We ran r²SCAN+rVV10 on the reaction OH* + H2O2 → OOH* + H2O (surface group's replacement) on hydroxylated β-Ga2O3(010), with 5.8 terminal OH and 5.8 bridging OH per nm² (1.37 nm² cell) and found that its Bader charge of the reacting Ga atom at the transition state is 2.02 e and its Bader charge of the reacting H atom at the transition state is 0.62 e.